Computed values

With PBEsol, we obtain for orthorhombic Sn3GeSi2N8 in Imm2, #44 a lattice parameter a of 5.977 Å, a lattice parameter b of 6.068 Å, a unit cell dimension c of 8.493 Å, a D_calc of 6.436 g/cc, an average nearest-neighbor distance ⟨dNN⟩ of 1.948 Å and a min. Si–1NN distance of 1.863 Å. Calculations on B4 zinc(II) oxide with PBEsol yield a lattice parameter a of 3.238 Å, a unit cell dimension c of 5.225 Å, a D_calc of 5.698 g/cc, an average nearest-neighbor distance ⟨dNN⟩ of 1.973 Å, a min. O–1NN distance of 1.973 Å and a d_max from O to its first coordination shell of 1.980 Å. In the lab, ZnO (P63mc) shows a = 3.25, c = 5.2 Å and a density of 5.68 g/cm³ (hexagonal (6mm), single crystal). With PBEsol, we obtain for GeC3 in Imm2 a lattice parameter a of 2.828 Å, a lattice parameter b of 9.652 Å, a unit cell dimension c of 5.037 Å, a D_calc of 5.249 g/cc and an average nearest-neighbor distance ⟨dNN⟩ of 1.634 Å. With PBEsol, we obtain for orthorhombic Pd3Sn in Pmmn, #59 (under biaxial strain of +1.6% in the (100) plane) a lattice parameter a of 4.521 Å, a lattice parameter b of 5.805 Å, a unit cell dimension c of 4.858 Å, a D_calc of 11.41 g/cc, an average nearest-neighbor distance ⟨dNN⟩ of 2.766 Å and a min. Sn–1NN distance of 2.765 Å.